DFT results

## clean (0001) surface of hexagonal La2O3, surface O atom (bonded to 4 La; 0.9 Å below the adsorbate-free surface's top heavy atom) beside reacted SiCl4 (split into Cl3Si (on La and O) and Cl (on La)), coverage 0.83 per nm²
HSE06 ΔSCF on r2SCAN+rVV10 geometries results
remark: its lab check passed, but had no case like this; the substrate's O line converged slowly; other products may be lower; a little less sure, as it converged slowly
EB(O 1s) − EB(substrate O 1s): -0.21 eV

## the reaction Ru(EtCp)2* → Ru(EtCp)* + (EtCp)* on Ru(0001) precovered with 3.8 CO per nm², 1.59 nm² cell
harmonic transition-state theory on rev-vdW-DF2 results
remark: this method missed its lab check on clean surfaces' barriers; any barrier to entering the layer is left out; the saddle is mainly another motion than the bond's breaking; may be too fast, as any rise to the separated fragments isn't counted
base-10 logarithm of the reaction probability per incident gas molecule at 300 °C, if not blocked by the layer: -0.6